Simulation summary

The ligand transfer F* + Ga(CH3)3 → CH3* + GaF(CH3)2, which hands CH3 to a top Hf atom (originally bonded to 6 F) on HfF4(100) (1.52 nm² cell) was studied in RPBE//r2SCAN+rVV10 (remark: r2SCAN+rVV10 missed its lab check on barriers; a lower path may exist), where its activation barrier (from the adsorbed state) equals 0.11 eV, its transition-state energy (relative to the separated reactants) equals 0.40 eV and its reverse barrier (from the adsorbed products) equals 0.10 eV.